DFT results

Li6AgPdGa4Al6 (space group P-62m) / HSE06 / near-Fermi-level density of states (DOS, window half-width ≈ 0.4 eV): 0.244 states/eV per atom / VRH shear modulus G: 34.21 GPa / aggregate Young's modulus Y (VRH): 87.28 GPa / c11: 151.4 GPa / c12: 34.48 GPa / c13: 29.00 GPa
Ir3Co11 (space group P-6m2), Au substituting for Co (site 5 of 6), 9.09% Au / LDA / near-Fermi-level density of states (DOS, window half-width ≈ 0.4 eV): 1.265 states/eV per atom / DOS spin polarization near EF: -17.06 % / total magnetic moment per cell: 14.54 μ_B / highest spin magnetic moment among all atomic sites: 1.583 μ_B
ZrHf₃N₂ (space group No. 164) / optPBE-vdW / near-Fermi-level density of states (DOS, window half-width ≈ 0.4 eV): 0.676 states/eV per atom
Ga₃PtMg₃Ge₂ (space group No. 189), As-on-Ge substitution, dopant: As, 25% / GAM / near-Fermi-level density of states (DOS, window half-width ≈ 0.4 eV): 0.324 states/eV per atom
rocksalt ZrC (space group No. 225), Zn-on-Zr substitution, on 1 of 16 sublattice sites / PBEsol+U / near-Fermi-level density of states (DOS, window half-width ≈ 0.4 eV): 0.253 states/eV per atom
RhSrBaGe (space group No. 160), neutral N at an interstitial site, 28 atoms per supercell / HSE06 / near-Fermi-level density of states (DOS, window half-width ≈ 0.4 eV): 0.739 states/eV per atom
GeSi₆C (space group No. 160) / GFN1-xTB (tight binding) / near-Fermi-level density of states (DOS, window half-width ≈ 0.4 eV): 0.112 states/eV per atom
Pd₈Ca₃Ba (space group No. 156), neutral Pd-site vacancy (site 1 of 4), 36 atoms per supercell / r2SCAN+SOC / near-Fermi-level density of states (DOS, window half-width ≈ 0.4 eV): 0.349 states/eV per atom
Al₁₁PdLa (space group No. 2) / PBEsol / near-Fermi-level density of states (DOS, window half-width ≈ 0.4 eV): 0.435 states/eV per atom
La₆Ge₂AsTe₃ (space group No. 2) / HSE06 / near-Fermi-level density of states (DOS, window half-width ≈ 0.4 eV): 0.218 states/eV per atom
TaB (space group No. 63), Hf-on-Ta substitution, on 1 of 14 sublattice sites / r2SCAN / near-Fermi-level density of states (DOS, window half-width ≈ 0.4 eV): 0.181 states/eV per atom
RuNb₃ (space group No. 223), vanadium-on-Nb substitution, on 1 of 24 sublattice sites / HISS / near-Fermi-level density of states (DOS, window half-width ≈ 0.4 eV): 0.493 states/eV per atom
Sn₂Ni₃CuSb (space group No. 8) / LDA / near-Fermi-level density of states (DOS, window half-width ≈ 0.4 eV): 0.462 states/eV per atom
Sn2GeTe4 (space group P-1), neutral Te vacancy (5-fold site), 35-atom cell / r2SCAN+rVV10+SOC / near-Fermi-level density of states (DOS, window half-width ≈ 0.4 eV): 0.374 states/eV per atom
BiSn₂Au₆ (space group No. 15) / HSE06 / near-Fermi-level density of states (DOS, window half-width ≈ 0.4 eV): 0.318 states/eV per atom
famatinite (Cu₃SbS₄), Ga-on-Sb substitution, on 1 of 4 sublattice sites / r2SCAN+D3(BJ)-ATM+SOC / near-Fermi-level density of states (DOS, window half-width ≈ 0.4 eV): 0.372 states/eV per atom